Calculated properties

crystal & symmetry & case & theory & remark & result \\
\hline
HfO$_2$ glass & - & one H2 molecule & rev-vdW-DF2 on r2SCAN+rVV10 geometries & not checked against measurements; a learned potential made the glass; for the intact gas, which may also react with the glass; in some cells the gas reacts beyond the saddle, or a lower path may be missing & median permeation barrier over 5 cells (highest point on the lowest-barrier path through the glass, relative to the free gas) 2.01 eV; median diffusion barrier over 5 cells (highest point on the lowest-barrier path through the glass, relative to the lowest-energy site) 1.78 eV \\
ZrO$_2$ in the tetragonal P42/nmc phase & - & ε$_{xx}$ = ε$_{yy}$ = -2% referred to the polar phase's (101) plane, this phase's own lowest-energy orientation & PBEsol & not checked against measurements & ⟨ε$_∞$⟩ 5.58 \\
gaseous RhHCl2 & - & name: dichlorohydridorhodium & CCSD(T)//ωB97X-D3(BJ) & not checked against measurements; a ground state's spin is unsure & ionisation energy (vertical) 9.94 eV; adiabatic ionization energy (AIE) including structural rearrangement of the cation 8.95 eV; vertical electron affinity 3.41 eV; electron affinity (adiabatic) 3.54 eV \\
elementary step CNH$_2$* → CNH* + H* on the Si-terminated (210) surface of HfSi (cell with b < c < a) & - & - & harmonic transition-state theory on rev-vdW-DF2 & this method missed its lab check on barriers & log10 k$_{fwd}$ (s⁻¹) at 200 °C 3.3; log10 k$_{fwd}$ (s⁻¹) at 300 °C 5.1; log10 k$_{fwd}$ (s⁻¹) at 400 °C 6.4; log10 k$_b$ (s⁻¹ per site, unit coverages) at 300 °C 5.1 \\
regular Si-O bond near the interface of SiO2 on Si0.5Ge0.5(001) strained to Si & - & 0.6 Å into the Si0.5Ge0.5 from interface 1, total charge 0, reaction: Si-O + H2 → Si-H + H-O & RPBE & one path at one site in one model; not checked against measurements & energy of the transition state relative to the final state 0.62 eV \\
hydroxylated α-Al$_2$O$_3$(0001) with 15.3 bridging OH/nm² & - & reaction O-H* + SiH(NMe2)3 → O-SiH(NMe2)2* + HNMe2 (first ligand exchange), in-plane supercell area 1.37 nm² & r2SCAN+rVV10 & - & ΔE$_{ZPE}$ of the TS with respect to the separated reactants 0.05 eV; ZPE correction to the reaction energy, separated reactants → separated products -0.03 eV \\
[Ru(C$_4$H$_4$O$_6$)(H$_2$O)$_4$]⁺ dissolved in water & - & octahedral, doublet, ligand bound by 1 alcohol O and 1 carboxyl O, protonated at alcohol O and carboxyl O; ligand, in any protonation state: L-tartrate & B3LYP-D4/C-PCM with no outer waters & - & distance from the most positive H to its bonded O atom 0.973 Å; E$_{ZPE}$ 513.9 kJ mol⁻¹; ligancy of Ru 6 \\
β-Si3N4(0001) with 6.0 NH2 and 6.0 NH per nm² & - & etch step (*N)2ZrF2 + H2O(g) → (*N)ZrF2(OH) + *NH (H2O breaking the Zr-N back bond; once the site has reacted with 1 HF; Zr in place of the reacting Si atom; the site also has a dative bond to *NH; the site also has a dative bond to *NH2), 1.50 nm² cell & RPBE//r2SCAN+rVV10 & not checked against measurements; other bonds change too & ΔE$_{rxn}$ (separated reactants → product, best site found) -0.63 eV \\
gaseous SiCl2(SH) & - & name: dichloro(sulfanyl)silicon & ωB97M-V without VV10//ωB97X-D3(BJ) & not checked against measurements & electronic contribution to the mean static polarizability 11.7 Å3 \\
amorphous InGaZnO$_4$ (quenching rate = 270 K/ps) with one O atom replaced by N & - & charge +1, as N bonded to an O, with O bonded to In at 2.20 Å, In at 2.55 Å, and N bonded to Ga at 1.92 Å, Zn at 2.05 Å, In at 2.11 Å & r²SCAN & a learned potential made the glass & O–N distance 1.542 Å; ω$_{max}$ of the defect (harmonic, host fixed) 731 cm⁻¹; Bader charge q$_{Bader}$ of that O -0.89 e; Bader charge q$_{Bader}$ of that N -0.92 e \\
Ni$_5$Al$_3$ & Cmmm & 0.2 at.% Al excess, a < b & r2SCAN + dilute-defect thermodynamics & this method missed its lab check on diffusion in compounds & sum of effective vacancy formation and migration energies for Al vacancy diffusion along b at 300 °C 3.95 eV; sum of effective vacancy formation and migration energies for Ni vacancy diffusion along b at 300 °C 2.34 eV; Q$_{eff}$ for Ni interstitial-mediated diffusion, ∥ b, 300 °C (E$_f$ + E$_m$) 4.42 eV \\
gaseous GeCl2(OMe) & - & name: dichloro(methoxo)germanium & ωB97X-D3(BJ) & - & shortest distance from the central germanium atom to a ligand chlorine atom 2.141 Å; max. central atom-ligand distance d(Ge-Cl) 2.161 Å; R_Ge–O 1.763 Å; θ_Cl-Ge-Cl 109 degrees; θ$_{min}$(Cl–Ge–O) 105 degrees; ∠(Cl–Ge–O)_max 108 degrees \\